{"formula": "freestanding (110)-oriented rutile TiO₂ (P42/mnm) film 6 cation layers thick", "case": "p(2×1), clean surfaces, 2 substitutional Nd at Ti sites with 1 O vacancy per 38 Å² cell, dopants in the surface cation layer", "xc": "LDA on r2SCAN+rVV10 geometries", "remark": "not checked against measurements", "solution energy (taking up hexagonal Nd2O3 and giving off rutile TiO2) [eV per Nd]": 0.274, "Δ(E_vac,near − E_vac,far) on doping (faces near to and far from the dopants) [eV]": 0.05}